First-principles data

Compound & System & Method & Remark & Result \\
\hline
V_O in an amorphous-HfO2 stack between TiN(001) electrodes & distance to the outermost electrode plane 6.2 Å, interface 1, in am-HfO2, coordination 3 Hf, sheet density 8.6×10¹³ cm⁻² & LAK & one site in one model & q at E_F of the electrode 2 e; Bader charge transfer from defect to electrode, in electrons gained by the electrode 0.90 \\
La_Hf in an MIM capacitor (monoclinic HfO2(010) dielectric, Mo(110) electrodes, 5.6 extra O/nm²) & in the m-HfO2 dielectric, 5.3 Å from the terminating plane of the electrode at interface 1, first shell of 7 O, density per area 9.4×10¹³ cm⁻² & HSE & one site in one model & q at E_F of the electrode -1 e; Bader charge transfer from defect to electrode, in electrons gained by the electrode -0.41; shortest bond distance from the La atom, to a neighboring O 2.24 Å; charge state of the La atom by Bader charge partitioning 2.18 e \\
F in place of O in a stack of (001) monoclinic HfO2 between (001) Ti3AlC electrodes & in the m-HfO2 dielectric, 8.6 Å from the terminating plane of the electrode at interface 1, first shell of 3 Hf, density per area 7.5×10¹³ cm⁻² & r²SCAN & one site in one model & q at E_F of the electrode 1 e; Bader charge transfer from defect to electrode, in electrons gained by the electrode 0.11; charge state of the F atom by Bader charge partitioning -0.81 e; shortest bond distance from the F atom, to a neighboring Hf 2.18 Å \\
oxygen vacancy in TiN(001)/a-ZrO2/TiN(001) stack with oxygen content raised by 5.2 atoms per nm² & distance to the outermost electrode plane 5.9 Å, interface 2, in am-ZrO2, coordination 4 Zr, sheet density 8.6×10¹³ cm⁻² & HSE & one site in one model & q at E_F of the electrode 2 e; Bader charge transfer from defect to electrode, in electrons gained by the electrode 0.71; smallest Zr-Zr separation across the vacancy 3.66 Å \\
interstitial-type O defect in an electrode/dielectric/electrode stack of Pt(111) and amorphous HfO2 & interface 2, 9.3 Å from the electrode's outermost plane, within the amorphous HfO2, 9.9×10¹³ per cm² & r²SCAN & one site in one model; the defect moves or rebonds away from this site; includes another atom's leaving its site; the charge is unsure & q at E_F of the electrode -2 e \\
an O vacancy in a stack of monoclinic HfO2(001) between TaC(001) electrodes & 4.6 Å from the electrode's outer plane at interface 1, in the monoclinic HfO2, at a site bonded to 3 Hf, 7.5×10¹³ per cm² & HSE & one site in one model & q at E_F of the electrode 0.00 e; Bader charge transfer from defect to electrode, in electrons gained by the electrode -0.01; smallest Hf-Hf separation across the vacancy 3.37 Å \\